Simulation summary

orthorhombic ordered In₀.₅Al₀.₅N [Pmn2₁], uniaxial [010] strain of -0.8% by DFT-r2SCAN → E(ε) − E(0) 0.636 meV per atom, applied uniaxial stress (σ > 0 for tension) -2.022 GPa
rhombohedral ZnIn₄N₄S [R3m], +2% isotropic strain within the (0001) plane by r²SCAN+SOC → E(ε) − E(0) 10.06 meV per atom, half-trace of the in-plane stress tensor (compression negative) 4.836 GPa
trigonal AlSiP [P3m1], uniaxial [0001] strain of -1.5% by DFT-r2SCAN → E(ε) − E(0) 2.541 meV per atom, applied uniaxial stress (σ > 0 for tension) -2.637 GPa
Ca2InSbO6 [C2/m], -1.6% biaxial strain in the (100) plane by DFT-r2SCAN → E(ε) − E(0) 6.570 meV per atom, half-trace of the in-plane stress tensor (compression negative) -5.278 GPa